DFT results

r2SCAN on r2SCAN+rVV10 geometries predicts that a freestanding (100)-oriented nonpolar Pbcn ZrO₂ thin film with a thickness of 6 cation layers (indices for (a, b, c) = (5.0, 5.6, 5.2) Å, substitutional NH on O sites, 1 per 29 Å² on each side) (remark: not checked against measurements) has an energy of the crystal that it was cut from relative to the bulk monoclinic (P21/c) phase of 125.9 meV per cation.

one-shot HSE06 on r2SCAN+rVV10 orbitals and geometries predicts that a free-standing Hf₀.₅Zr₀.₅O₂ slab (parent phase: polar orthorhombic Pca21, orientation: (101), cation layers: 8) ([001] polar axis, Hf and Zr on alternating atomic planes, HCl adsorbed on both surfaces at 3 per 37 Å² each) (remark: not checked against measurements) has an energy of the crystal that it was cut from relative to the bulk monoclinic (P21/c) phase of 66.1 meV per cation.